Calculated properties

We ran RPBE ΔSCF on r2SCAN+rVV10 geometries on a C atom (in C2H6N; bonded to 3 H and N; one of 2 alike) of the adsorbed product of the step SiMe3* → SiMe2* + Me* (earlier: SiMe3(NMe2) dissociates at its bond to NMe2) on bare Al(111) (coverage 0.91 per nm²) (remark: its lab check passed, but had no case like this; the product may have lower forms) and found that its Fermi-referenced C 1s XPS binding energy calibrated to a single measured peak is 285.74 eV.
When a C atom (bonded to 3 H and C; one of 4 alike) of intact adsorbed Si(OEt)4 on bare (0001) surface of α-Al2O3 (surface coverage 0.73 nm⁻²) is calculated with PBEsol ΔSCF on r2SCAN+rVV10 geometries (remark: its lab check passed, but had no case like this), the C 1s XPS binding energy referred to the vacuum level of the surface before adsorption and calibrated to a single measured peak is 291.08 eV.
When a C atom (bonded to 3 F and C; one of 2 alike) of intact adsorbed hexafluoroacetylacetone (enol) on distorted cubic TaN(100) without adsorbates (surface coverage 0.65 nm⁻²) is calculated with PBEsol ΔSCF on r2SCAN+rVV10 geometries (remark: its lab check passed, but had no case like this; the thin slab distorts; the surface is metastable, as it has a lower form; the slab is probably too thin, so it may be 0.4 eV off), the Fermi-referenced C 1s XPS binding energy calibrated to a single measured peak is 291.99 eV.
When a C atom (in a molecule with no bond to the surface; bonded to 2 H and 2 C; 0.9 Å below the adsorbate-free surface's top heavy atom) of intact adsorbed HexSH on amorphous SiO2 with 4.1 OH groups/nm² (surface coverage 0.69 nm⁻²) is calculated with r2SCAN ΔSCF on r2SCAN+rVV10 geometries (remark: its lab check passed, but had no case like this; one small patch, and a learned potential made the glass; the surface is metastable, as it has a lower form), the C 1s XPS binding energy referred to the vacuum level of the surface before adsorption and calibrated to a single measured peak is 290.02 eV.
When a C atom (bonded to O and Ru, and to 3 Mo of the surface) of intact adsorbed RuCpEt(CO)2 on p(2×1)-O/Mo(110) (0.5 ML, threefold hollow) (surface coverage 0.89 nm⁻²) is calculated with PBEsol ΔSCF on r2SCAN+rVV10 geometries (remark: its lab check passed, but had no case like this), the Fermi-referenced C 1s XPS binding energy calibrated to a single measured peak is 285.40 eV.
We ran PBEsol ΔSCF on r2SCAN+rVV10 geometries on a C atom (in CO; bonded to O, and to 3 Cu of the surface) of reacted Fe(CO)5 (split into C4FeO4 (on Cu) and CO (on Cu)) on uncovered (111) face of copper (surface coverage 1.14 nm⁻²) (remark: its lab check passed, but had no case like this; other products may be lower) and found that its Fermi-referenced C 1s XPS binding energy calibrated to a single measured peak is 285.80 eV.
We ran HSE06 ΔSCF on r2SCAN+rVV10 geometries on a C atom (in C2H5S; bonded to 3 H and C) of the adsorbed product of the step OH* + EtSH → SEt* + H2O on surface-hydroxylated m-ZrO2(-111) (4.5 OH_br/nm²) (surface coverage 0.75 nm⁻²) (remark: its lab check passed, but had no case like this; the product may have lower forms) and found that its C 1s XPS binding energy referred to the vacuum level of the surface before adsorption and calibrated to a single measured peak is 289.24 eV.
When a C atom (bonded to 3 H and N; C-N 1.50 Å; one of 4 alike) of intact adsorbed SiH(NMe2)3 on bare, unpassivated (10-10) AlN (surface coverage 1.08 nm⁻²) is calculated with r2SCAN ΔSCF on r2SCAN+rVV10 geometries (remark: its lab check passed, but had no case like this; at best metastable, as a reacted form is lower), the C 1s XPS binding energy referred to the vacuum level of the surface before adsorption and calibrated to a single measured peak is 291.41 eV.
When a C atom (in C2H6N; bonded to 3 H and N; 1.7 Å above the adsorbate-free surface's top heavy atom) of reacted Sn(NMe2)4 (split into C6H18N3Sn (on Si) and C2H6N (on Si)) on bare Si(100), with buckled dimers (p(2×2)) (coverage 0.85 per nm²) is calculated with r2SCAN ΔSCF on r2SCAN+rVV10 geometries (remark: its lab check passed, but had no case like this; other products may be lower), the C 1s XPS binding energy referred to the vacuum level of the surface before adsorption and calibrated to a single measured peak is 290.58 eV.
We ran r2SCAN ΔSCF on r2SCAN+rVV10 geometries on a C atom (bonded to 2 H and 2 C; one of 2 alike) of intact adsorbed butanal on uncovered (0001) face of ruthenium (surface coverage 0.99 nm⁻²) (remark: its lab check passed, but had no case like this) and found that its Fermi-referenced C 1s XPS binding energy calibrated to a single measured peak is 284.70 eV.
When a C atom (in C11H24HfN3; bonded to H, 2 C and Hf; one of 5 alike) of reacted HfCp(NMe2)3 (split into C9H17HfN2 (on O) and C2H7N (with H from the slab, with no bond to the surface)) on amorphous HfO2 with 6.7 OH per nm² (coverage 0.84 per nm²) is calculated with r2SCAN ΔSCF on r2SCAN+rVV10 geometries (remark: its lab check passed, but had no case like this; one small patch, and a learned potential made the glass; other products may be lower), the C 1s XPS binding energy referred to the vacuum level of the surface before adsorption and calibrated to a single measured peak is 288.27 eV.
When a C atom (bonded to H, 2 C and Hf; one of 10 alike) of gaseous bis(cyclopentadienyl)dimethylhafnium (HfCp2Me2) (isolated gas-phase molecule) is calculated with HSE06 ΔSCF on r2SCAN+rVV10 geometries (remark: its lab check passed, but lacked some of these elements), the EB(C 1s) (E_vac = 0, calibrated to one experimental line) is 290.23 eV and the C 1s CLS relative to C coordinated to 4 H in an isolated CH4 molecule is -0.61 eV.
We ran r2SCAN ΔSCF on r2SCAN+rVV10 geometries on a C atom (in CH3Al; bonded to 3 H and Al) of reacted AlMe3 (split into CH3Al (on Co and Si) and 2 × CH3 (on Si)) on (111)-oriented CoSi2 with a bare surface ending in the atomic planes Si, Co, Si (surface coverage 0.91 nm⁻²) (remark: its lab check passed, but had no case like this; other products may be lower) and found that its Fermi-referenced C 1s XPS binding energy calibrated to a single measured peak is 283.04 eV.
When a C atom (bonded to H, 2 C and Ir; C-C 1.44 to 1.52 Å, C-Ir 2.13 Å; one of 2 alike) of gaseous (1,3-cyclohexadiene)(methylcyclopentadienyl)iridium (Ir(MeCp)(chd)) (isolated gas-phase molecule) is calculated with PBEsol ΔSCF on r2SCAN+rVV10 geometries (remark: its lab check passed, but lacked some of these elements), the EB(C 1s) (E_vac = 0, calibrated to one experimental line) is 289.64 eV and the C 1s CLS relative to C coordinated to 4 H in an isolated CH4 molecule is -1.20 eV.
When a C atom (in C8H24N4Ta; bonded to 3 H and N; one of 8 alike) of the adsorbed product of the step N-H* + Ta(NMe2)5 → N-Ta(NMe2)4* + HNMe2 on β-Si3N4(0001) with 6.0 NH2 and 6.0 NH per nm² (coverage 0.67 per nm²) is calculated with r2SCAN ΔSCF on r2SCAN+rVV10 geometries (remark: its lab check passed, but had no case like this; the product may have lower forms), the C 1s XPS binding energy referred to the vacuum level of the surface before adsorption and calibrated to a single measured peak is 289.41 eV.
We ran r2SCAN ΔSCF on r2SCAN+rVV10 geometries on a C atom (bonded to H and 2 C, and to 2 Co of the surface) of intact adsorbed acetylacetone (enol) on uncovered (0001) face of cobalt (surface coverage 1.19 nm⁻²) (remark: its lab check passed, but had no case like this) and found that its Fermi-referenced C 1s XPS binding energy calibrated to a single measured peak is 284.51 eV.
We ran PBEsol ΔSCF on r2SCAN+rVV10 geometries on a C atom (bonded to O and 2 C, and to 2 W of the surface) of intact adsorbed acetylacetone (enol) on uncovered (110) face of tungsten (surface coverage 0.88 nm⁻²) (remark: its lab check passed, but had no case like this) and found that its Fermi-referenced C 1s XPS binding energy calibrated to a single measured peak is 286.41 eV.
We ran PBEsol ΔSCF on r2SCAN+rVV10 geometries on a C atom (in C9H15Pt; bonded to 3 H and Pt; C-Pt 2.05 Å) of the adsorbed product of the step Pt(MeCp)Me3 → C9H15Pt* + H* (Pt(MeCp)Me3 dissociates at a C-H bond of the ring's methyl) on uncovered (111) face of iridium (surface coverage 0.98 nm⁻²) (remark: its lab check passed, but had no case like this; the product may have lower forms; a charge-transfer final state, so the main line may lie higher) and found that its Fermi-referenced C 1s XPS binding energy calibrated to a single measured peak is 284.11 eV.
We ran PBEsol ΔSCF on r2SCAN+rVV10 geometries on a C atom (bonded to H, 2 C and Ni, and to Ru of the surface; one of 2 alike) of intact adsorbed NiCp2 on bare, unpassivated (110) RuAl (surface coverage 1.00 nm⁻²) (remark: its lab check passed, but had no case like this; partly dissociated, with a bond stretched by over 18%) and found that its Fermi-referenced C 1s XPS binding energy calibrated to a single measured peak is 284.38 eV.
When a C atom (bonded to 3 H and Si; one of 3 alike) of intact adsorbed SiMe3(OMe) on bare TiN(100) (coverage 0.86 per nm²) is calculated with PBEsol ΔSCF on r2SCAN+rVV10 geometries (remark: its lab check passed, but had no case like this; the hole is probably overscreened in this small cell), the Fermi-referenced C 1s XPS binding energy calibrated to a single measured peak is 285.59 eV.
When a C atom (bonded to 3 C; the lower in binding energy of 2 such) of gaseous 2,4-dimethyl-1,3-pentadiene (Hdmpd) (isolated molecule) is calculated with HSE06 ΔSCF on r2SCAN+rVV10 geometries, the EB(C 1s) (E_vac = 0, calibrated to one experimental line) is 290.28 eV and the C 1s CLS relative to C coordinated to 4 H in an isolated CH4 molecule is -0.56 eV.
When a C atom (in C2H6Ga; bonded to 3 H and Ga; C-Ga 1.96 Å) of reacted GaMe3 (split into C2H6Ga (on O) and CH3 (on Ga)) on clean surface of InGaZnO4 in the amorphous phase (surface coverage 0.86 nm⁻²) is calculated with HSE06 ΔSCF on r2SCAN+rVV10 geometries (remark: its lab check passed, but had no case like this; one small patch, and a learned potential made the glass; other products may be lower), the C 1s XPS binding energy referred to the vacuum level of the surface before adsorption and calibrated to a single measured peak is 289.57 eV.
We ran PBEsol ΔSCF on r2SCAN+rVV10 geometries on a C atom (bonded to 3 F and C; C-F 1.34 to 1.35 Å, C-C 1.52 Å) of intact adsorbed hexafluoroacetylacetone (enol) on uncovered (111) face of rhodium (surface coverage 1.01 nm⁻²) (remark: its lab check passed, but had no case like this) and found that its Fermi-referenced C 1s XPS binding energy calibrated to a single measured peak is 290.87 eV.
We ran RPBE ΔSCF on r2SCAN+rVV10 geometries on a C atom (bonded to 3 H and N; one of 6 alike) of gaseous tris(dimethylamido)antimony (Sb(NMe2)3) (isolated molecule) (remark: its lab check passed, but lacked some of these elements) and found that its EB(C 1s) (E_vac = 0, calibrated to one experimental line) is 290.79 eV and its C 1s CLS relative to C coordinated to 4 H in an isolated CH4 molecule is -0.05 eV.
When a C atom (bonded to O and W; one of 4 alike) of intact adsorbed W(CO)6 on bare, unpassivated (110) NiAl (surface coverage 1.08 nm⁻²) is calculated with RPBE ΔSCF on r2SCAN+rVV10 geometries (remark: its lab check passed, but had no case like this; at best metastable, as a reacted form is lower), the Fermi-referenced C 1s XPS binding energy calibrated to a single measured peak is 286.01 eV.
We ran RPBE ΔSCF on r2SCAN+rVV10 geometries on a C atom (bonded to 3 H and Re) of gaseous methyltrioxorhenium (ReO3Me) (isolated gas-phase molecule) (remark: its lab check passed, but lacked some of these elements) and found that its EB(C 1s) (E_vac = 0, calibrated to one experimental line) is 291.43 eV and its C 1s CLS relative to C coordinated to 4 H in an isolated CH4 molecule is 0.59 eV.
When a C atom (bonded to H and 2 C; one of 3 alike) of gaseous tris(acetylacetonato)gallium (Ga(acac)3) (isolated gas-phase molecule) is calculated with r2SCAN ΔSCF on r2SCAN+rVV10 geometries (remark: its lab check passed, but lacked some of these elements), the EB(C 1s) (E_vac = 0, calibrated to one experimental line) is 289.37 eV, the C 1s CLS relative to C coordinated to 4 H in an isolated CH4 molecule is -1.47 eV, the ΔBE_initial(C 1s) vs. C bonded to 4 H in CH4(g) is 0.03 eV and the final-state contribution to the C 1s core-level shift relative to C bonded to 4 H in gas-phase CH4 is -1.50 eV.
We ran PBEsol ΔSCF on r2SCAN+rVV10 geometries on a C atom (in C2H5Zn; bonded to 2 H, C and Zn, and to Ni of the surface) of reacted ZnEt2 (split into C2H5Zn (on Ni and Si) and C2H5 (on Si)) on pristine NiSi(010) in the Pnma setting with b as the smallest lattice parameter (surface coverage 0.44 nm⁻²) (remark: its lab check passed, but had no case like this; the thin slab distorts; the surface is metastable, as it has a lower form; other products may be lower) and found that its Fermi-referenced C 1s XPS binding energy calibrated to a single measured peak is 283.57 eV.
When a C atom (in C2H5; bonded to 2 H and C, and to Ga of the surface) of reacted ZnEt2 (split into C2H5Zn (on As) and C2H5 (on Ga)) on bare GaAs(110) (coverage 0.74 per nm²) is calculated with HSE06 ΔSCF on r2SCAN+rVV10 geometries (remark: its lab check passed, but had no case like this; other products may be lower), the C 1s XPS binding energy referred to the vacuum level of the surface before adsorption and calibrated to a single measured peak is 288.11 eV.
When a C atom (bonded to H, 2 C and Co; one of 5 alike) of gaseous dicarbonyl(cyclopentadienyl)cobalt (CoCp(CO)2) (isolated molecule) is calculated with HSE06 ΔSCF on r2SCAN+rVV10 geometries, the EB(C 1s) (E_vac = 0, calibrated to one experimental line) is 290.86 eV and the C 1s CLS relative to C coordinated to 4 H in an isolated CH4 molecule is 0.02 eV.
When a C atom (in C2H6Ga; bonded to 3 H and Ga; one of 2 alike) of the adsorbed product of the step O-H* + GaMe3 → O-GaMe2* + CH4 on hydroxylated wurtzite ZnO(0001) surface with 5.6 OH per nm² in bridge sites (surface coverage 0.92 nm⁻²) is calculated with PBEsol ΔSCF on r2SCAN+rVV10 geometries (remark: its lab check passed, but had no case like this; the slab has an unscreened polarization field; the slab's own field lowers the top's lines by roughly 0.2 eV against the substrate's; the product may have lower forms), the C 1s XPS binding energy referred to the vacuum level of the surface before adsorption and calibrated to a single measured peak is 287.06 eV.
When a C atom (in C5H7O2; bonded to O and 2 C; one of 2 alike) of reacted acetylacetone (enol) (split into C5H7O2 (on Ga) and H (on O)) on bare β-Ga2O3(010) (coverage 0.73 per nm²) is calculated with r2SCAN ΔSCF on r2SCAN+rVV10 geometries (remark: its lab check passed, but had no case like this; the surface is metastable, as it has a lower form; other products may be lower; less sure, as electrons probably drifted into a level that the hole pulls down), the C 1s XPS binding energy referred to the vacuum level of the surface before adsorption and calibrated to a single measured peak is 293.29 eV.